Computed values

Crystal; Theory; Remark; Reaction enthalpy at 298 K [eV]
deposition of W(s) from WF₆(g) and 3/2 CH₃OH(g), releasing 3/2 CO(g) and 6 HF(g); ωB97M-V with measured sublimation enthalpies; this method missed its lab check; 3.33